Within RPBE//rev-vdW-DF2, the reaction Ru(PhEt)* → Ru* + PhEt* on Ru(10-11) (PhEt: ethylbenzene) (remark: this method puts whole depositions too far uphill) is found to have a ΔrE for separately adsorbed species of 0.33 eV.
the reaction Ti(CH3NCH2)(N(CH3)2)3* → Ti(N(CH3)2)3* + CH3NCH2* on Al-terminated γ-TiAl(110) was studied in optB88-vdW//rev-vdW-DF2 (remark: this method puts whole depositions too far uphill), where its ΔrE for separately adsorbed species equals -0.79 eV.
The reaction SiH2I2 → SiH2I* + I* at a full inhibitor layer of aniline (bound by aniline → C6H6N* + ½ H2; 5.4 per nm²), less one molecule per cell, on clean Cu(111) (1.48 nm² cell) was studied in r²SCAN+rVV10 (remark: not checked against measurements), where its ΔE_rxn (separated reactants → adsorbed products) equals -0.51 eV.
the reaction Al(CH3CH(CH2)CH3)3* + ScCp2Cl* → Al(CH3CH(CH2)CH3)3Cl* + ScCp2* on Al/Sc-terminated Al3Sc(111) was studied in RPBE//rev-vdW-DF2 (remark: this method puts whole depositions too far uphill), where its ΔrE for separately adsorbed species equals 0.61 eV.
the reaction HF* → F* + H* on Si-terminated TaSi2(10-12) was studied in optB88-vdW//rev-vdW-DF2 (remark: not checked against measurements), where its ΔrE for separately adsorbed species equals -1.38 eV.
Within rev-vdW-DF2, Al–CH3 bond cleavage in adsorbed Al(CH3) to give adsorbed fragments on Mo(321) (remark: this method puts whole depositions too far uphill) is found to have a ΔrE for separately adsorbed species of -0.48 eV.
The reaction BH2* → BH* + H* (decomposition of an adsorbed fragment; the group's H moves to a surface Si atom that is three or more bonds from its site, and its B atom bonds to a surface Si atom that is bonded to its site) at the two atoms of one dimer (Si-BH2 and Si-H) on otherwise clean Si(001) 2×1 surface with one C atom in the nearest equivalent outermost-layer site not bonded to the site (2.36 nm² cell) was studied in r²SCAN+rVV10 (remark: not checked against measurements; the reference surface relaxed to a lower form; the surface rearranged as it relaxed), where its reaction energy ΔE equals 0.41 eV and its reaction energy to the product, at the best site found equals -0.85 eV.
Within rev-vdW-DF2, Al(CH3)3Cl* + Ti(CH3)Cl2* -> Ti(CH3)2Cl2* + Al(CH3)2Cl* on Al-terminated Al3Ti (110) (remark: this method puts whole depositions too far uphill; an adsorbate has partly split) is found to have a ΔrE for separately adsorbed species of -0.61 eV.
Within rev-vdW-DF2//r²SCAN+rVV10, the reaction SiHCl* → Si* + HCl(g) (elimination from an adsorbed fragment; the group's Cl leaves with one of its own H atoms) bridging the two atoms of one dimer (Si and Si) on otherwise H-terminated Si(001)-(2×1) (2.36 nm² cell) (remark: not checked against measurements) is found to have an energy of reaction to the separated products of 2.25 eV, a ΔEr to the adsorbed product state, prior to desorption of 2.14 eV and a desorption energy E_des (gaseous product) of 0.11 eV.
the reaction of adsorbed WOF4 with adsorbed AlH2 to form adsorbed WOF3 and AlH2F on W(110) was studied in rev-vdW-DF2 (remark: this method puts whole depositions too far uphill), where its ΔrE for separately adsorbed species equals -1.76 eV.
Within r²SCAN+rVV10//rev-vdW-DF2, the reaction AlH2(Cp)* → AlH2* + (Cp)* on Al/Co-terminated CoAl(110) (remark: this method puts whole depositions too far uphill; the slab's lower magnetic state isn't used) is found to have a ΔrE for separately adsorbed species of 0.36 eV.
The reaction HfCl4 → HfCl3* + Cl* at a full inhibitor layer of bis(dimethylamino)dimethylsilane (bound by SiMe2(NMe2)2 → SiC4H12N* + C2H6N*; 1.3 per nm²) on clean C54-TiSi2(001) (1.57 nm² cell) was studied in r²SCAN+rVV10 (remark: not checked against measurements; other bonds change too; the slab has a lower form), where its ΔE_rxn (separated reactants → adsorbed products) equals -3.11 eV.
The etch step *ReF3 + *F → ReF4(g) (the Re is an adatom, and takes F from the terrace) on Re(0001) with 8.6 F per nm² on its terrace (1.05 nm² cell) was studied in rev-vdW-DF2//r²SCAN+rVV10 (remark: not checked against measurements; the open-shell product is less sure), where its net reaction energy after product desorption equals 3.56 eV and its desorption energy of the product molecule equals 3.68 eV.
The reaction Si-O + H2O → Si-OH + H-O of one molecule with one Si-O bond in hydrogen-free silicon oxycarbide glass with 9 atomic percent carbon (simulated as Si42C10O64) (at one 1.68 Å bond picked for a low transition state and for a low product, with the attacked Si bonded to 3 O and 1 C, and the leaving O to 2 Si at an angle of 125° to the bond) was studied in PBE0-D3(BJ) on r²SCAN+rVV10 geometries (remark: the same calculation in r2SCAN+rVV10 missed its lab check on reaction energies; the glass is a bond-switching model), where its reaction energy relative to the gas-phase molecule and the pristine glass (negative = exothermic) equals -1.66 eV.
CCHCH2CHCCH2CH2CO* → CCHCH2CHCCHCH2CO* + H* on Ir(111) was studied in optB88-vdW//rev-vdW-DF2 (remark: not checked against measurements), where its ΔrE for separately adsorbed species equals 0.01 eV.
Within PBE0-D3(BJ) on r²SCAN+rVV10 geometries, the reaction Si-O + HF → Si-F + H-O of one molecule with one Si-O bond in amorphous-phase SiO2 (at one 1.63 Å bond picked as typical, with the attacked Si bonded to 4 O, and the leaving O to 2 Si at an angle of 128° to the bond) (remark: the same calculation in r2SCAN+rVV10 missed its lab check on reaction energies; a learned potential made the glass) is found to have a reaction energy relative to the gas-phase molecule and the pristine glass (negative = exothermic) of 0.39 eV.